Calculated properties

HISS run on CoNiCu₂ (space group P-6m2, #187) (remark: doubtful: the cells may be in different spin or electronic states, so their differences needn't come from the stated change) finished: density of states within about 0.2 eV of the Fermi level = 0.355 states/eV per atom, spin polarisation near the Fermi level = -45.58 %, largest spin moment on one atom = 2.061 μB
PBEsol run on YZr₃(10-10) surface (space group P6₃/mmc, #194), 11.4 Å thick film finished: density of states within about 0.2 eV of the Fermi level = 1.189 states/eV per atom